Q: What does r²SCAN give for a thallium atom occupying a lead lattice site (TlPb) in hexagonal CsPbCO3F in P-6m2 (1 in 6) (remark: doubtful: the cell's symmetry or starting geometry may have kept it from a lower structure)?
A: The avg. dopant–NN distance (8 neighbors) is 2.683 Å.

Q: What does r²SCAN give for an iridium atom occupying a lead lattice site (IrPb) in tetragonal PbSe2 (lead diselenide) in I4/mcm (1 in 8)?
A: The avg. dopant–NN distance (8 neighbors) is 2.857 Å and the change in average atomic volume is -1.484 %.

Task: estimate the r²SCAN result for an arsenic atom occupying a tellurium lattice site (AsTe) in cubic Li8TeS3 in Pm-3m (1 in 4) (remark: doubtful).
Answer: avg. dopant–NN distance (8 neighbors) 2.558 Å

Q: What does r²SCAN give for a copper atom occupying a nickel lattice site (CuNi) in tetragonal Y3Pt2Ni in P4/mmm (11.1% Cu) (remark: doubtful: the k-mesh, or the interpolation on it, may be too coarse)?
A: The avg. dopant–NN distance (8 neighbors) is 2.995 Å and the change in average atomic volume is 0.258 %.

Task: estimate the r²SCAN result for Cd substituting for Tl in TlHgCl3 in Pnma (1 in 8) (remark: doubtful: the result may have an error that comes from the set-up or the analysis).
Answer: avg. dopant–NN distance (8 neighbors) 3.084 Å

Task: estimate the r²SCAN result for a cadmium atom occupying a silicon lattice site (CdSi) in tetragonal Pt2Si (diplatinum silicide) in I4/mmm (1 in 8).
Answer: avg. dopant–NN distance (8 neighbors) 2.639 Å

Task: estimate the r²SCAN result for Li substituting for Au in La6AuGa in C2/m (1 in 4).
Answer: avg. dopant–NN distance (8 neighbors) 3.340 Å

Task: estimate the r²SCAN result for a niobium atom occupying a gold lattice site (NbAu) in purple plague (AuAl2) in Fm-3m (1 in 8).
Answer: avg. dopant–NN distance (8 neighbors) 2.720 Å and change in average atomic volume 1.569 %

Task: estimate the r²SCAN result for Lu substituting for Pt in half-Heusler TiPtGe in F-43m (12.5% Lu) (remark: doubtful: the cells may differ in a second way, such as a distortion that only some of them made, so their differences needn't come from the stated change).
Answer: avg. dopant–NN distance (8 neighbors) 2.916 Å and change in average atomic volume 0.523 %

Q: What does PBEsol give for Mg substituting for Co in Heusler FeCo2Ge in Fm-3m (25% Mg)?
A: The avg. dopant–NN distance (8 neighbors) is 2.617 Å and the change in average atomic volume is 5.909 %.

Q: What does r2SCAN+D3(BJ) give for a vanadium atom occupying a niobium lattice site in triclinic NbReS4 in P-1 (1 in 6)?
A: The avg. dopant–NN distance (8 neighbors) is 2.489 Å.

Task: estimate the r²SCAN result for a rhodium atom occupying a lead lattice site (RhPb) in tetragonal perovskite PTO (1 in 8) (remark: doubtful: a label or description may not fit the structure that was computed).
Answer: avg. dopant–NN distance (8 neighbors) 2.440 Å

Q: What does r²SCAN give for a chromium atom occupying a cobalt lattice site (CrCo) in CaF2-type cobalt disilicide (1 in 8)?
A: The avg. dopant–NN distance (8 neighbors) is 2.428 Å and the change in average atomic volume is 1.437 %.

Task: estimate the r²SCAN result for Mn substituting for Zn in Cu6ZnO8 in Fm-3m (1 in 4).
Answer: avg. dopant–NN distance (8 neighbors) 2.165 Å

Task: estimate the r²SCAN result for a tantalum atom occupying a nickel lattice site (TaNi) in cubic NiSi2 (nickel disilicide) in Fm-3m (1 in 8).
Answer: avg. dopant–NN distance (8 neighbors) 2.517 Å and change in average atomic volume 4.707 %

Task: estimate the r²SCAN result for Ti substituting for Sc (next to 4 Pt and 4 Rh) in Sc3Rh2Pt in P4/mmm (16.7% Ti).
Answer: avg. dopant–NN distance (8 neighbors) 2.749 Å and change in average atomic volume -1.804 %

Task: estimate the r²SCAN result for Ni substituting for Pd in Pd2AgSn in Fm-3m (25% Ni).
Answer: avg. dopant–NN distance (8 neighbors) 2.729 Å and change in average atomic volume -3.169 %

Q: What does r²SCAN give for Sc substituting for Pb in Pb3Ga3Ge2SbO14 in P321 (1 in 6)?
A: The avg. dopant–NN distance (8 neighbors) is 2.432 Å and the change in average atomic volume is -0.309 %.

Q: What does PBEsol give for a cadmium atom occupying a strontium lattice site (CdSr) (8-fold site) in orthorhombic SrHfO3 (strontium hafnate) in Cmcm (1 in 8) (remark: doubtful: the cell's symmetry or starting geometry may have kept it from a lower structure)?
A: The avg. dopant–NN distance (8 neighbors) is 2.638 Å and the change in average atomic volume is -0.834 %.

Task: estimate the r²SCAN result for a palladium atom occupying an yttrium lattice site (PdY) in orthorhombic YNiO3 (yttrium nickelate) in Pnma (1 in 8) (remark: doubtful: the result may have an error that comes from the set-up or the analysis).
Answer: avg. dopant–NN distance (8 neighbors) 2.340 Å

Task: estimate the PBEsol result for a palladium atom occupying a niobium lattice site (PdNb) in monoclinic NbTe4 (niobium tetratelluride) in C2/c (1 in 6).
Answer: avg. dopant–NN distance (8 neighbors) 2.994 Å and change in average atomic volume 2.425 %

Q: What does PBEsol give for a tantalum atom occupying a cobalt lattice site (TaCo) in L21 TiCo2Al (25% Ta)?
A: The avg. dopant–NN distance (8 neighbors) is 2.740 Å and the change in average atomic volume is 10.78 %.

Task: estimate the HSE06 result for Re substituting for Sr in scheelite-type SrMoO4 in I41/a (1 in 4).
Answer: avg. dopant–NN distance (8 neighbors) 2.410 Å and change in average atomic volume -8.817 %

Task: estimate the r²SCAN result for Ta substituting for Ca (8-fold site) in Ca3Ir2Si4 in C2/m (1 in 9).
Answer: avg. dopant–NN distance (8 neighbors) 2.748 Å and change in average atomic volume -1.161 %

Q: What does PBEsol give for a zirconium atom occupying a hafnium lattice site (ZrHf) in tetragonal Hf2FeIr2CuGa2 in P-4m2 (25% Zr)?
A: The avg. dopant–NN distance (8 neighbors) is 2.691 Å and the change in average atomic volume is 0.410 %.

Task: estimate the HSE06+D3 result for a magnesium atom occupying a hafnium lattice site (MgHf) in monoclinic HfS3 (hafnium trisulfide) in P21/m (12.5% Mg) (remark: doubtful: the cells may be in different spin or electronic states, so their differences needn't come from the stated change).
Answer: avg. dopant–NN distance (8 neighbors) 2.763 Å and change in average atomic volume 1.649 %